{"compound": "Ni2Ga2Al", "space_group": "P-3m1", "method": "PET-OMat-S (machine-learned potential)", "cell volume per atom [A^3/atom]": 13.9}
{"compound": "Li2MnCl4", "space_group": "Cmmm", "method": "SevenNet-l3i5 (machine-learned potential)", "Hill shear modulus [GPa]": 13.78, "aggregate Young's modulus Y (VRH) [GPa]": 34.48, "maximum zone-centre vibrational frequency of the computational cell [cm-1]": 319.4, "Poisson's ratio (Voigt–Reuss–Hill average)": 0.251, "vL (polycrystal) [km/s]": 4.100, "shear sound speed (polycrystalline) [km/s]": 2.364}